{"compound": "Bi-doped SnO2 (P42/mnm, 2.08% of Sn sites substituted, 5.7×10²⁰ cm⁻³)", "system": "periodic array of neutral dopants, at the undoped r2SCAN lattice, site symmetry mmm", "method": "DFT-r2SCAN", "remark": "not checked against measurements", "average Bi nearest-neighbor distance [angstrom]": 2.175, "shortest distance from Bi to an atom in its first coordination shell [angstrom]": 2.154, "longest Bi nearest-neighbor bond length [angstrom]": 2.185, "displacement of the Bi atom from its ideal lattice site [angstrom]": 0.00, "mag. moment/dopant [Bohr magnetons]": 0.93, "⟨dNN⟩ of the replaced atom in the pure host [angstrom]": 2.064}
{"compound": "3C-SiC (F-43m) with Bi on 3.12% of the C sites (1.5×10²¹ cm⁻³)", "system": "periodic array of neutral dopants, at the undoped r2SCAN lattice, site symmetry -43m", "method": "DFT-r2SCAN", "remark": "not checked against measurements", "average Bi nearest-neighbor distance [angstrom]": 2.344, "displacement of the Bi atom from its ideal lattice site [angstrom]": 0.00, "⟨dNN⟩ of the replaced atom in the pure host [angstrom]": 1.887}
{"compound": "SiGe (space group F-43m) doped with 2.2×10²⁰ cm⁻³ Bi occupying 0.926% of the Ge sublattice", "system": "ordered alloy, periodic array of neutral dopants, at the undoped r2SCAN lattice, site symmetry -43m", "method": "DFT-r2SCAN", "remark": "not checked against measurements", "average Bi nearest-neighbor distance [angstrom]": 2.637, "displacement of the Bi atom from its ideal lattice site [angstrom]": 0.00, "⟨dNN⟩ of the replaced atom in the pure host [angstrom]": 2.402}
{"compound": "4H-SiC (P63mc) doped with bismuth to 1.3×10²¹ cm⁻³ (2.78% of the silicon sites)", "system": "periodic array of neutral dopants, site beside 4 C (quasi-cubic), at the undoped r2SCAN lattice, site symmetry 3m", "method": "DFT-r2SCAN", "remark": "not checked against measurements; another form is close in energy, and other methods may prefer it", "average Bi nearest-neighbor distance [angstrom]": 2.171, "shortest distance from Bi to an atom in its first coordination shell [angstrom]": 2.164, "longest Bi nearest-neighbor bond length [angstrom]": 2.191, "displacement of the Bi atom from its ideal lattice site [angstrom]": 0.03, "⟨dNN⟩ of the replaced atom in the pure host [angstrom]": 1.885, "mean lattice strain Δa/a on cell relaxation [%]": 0.658}